{"formula": "Ti3Cu2Al", "sg": "Pmmn, orthorhombic", "case": "uniaxial [010] strain of +0.8%", "xc": "r2SCAN", "mean atomic volume [Å³ per atom]": 14.9}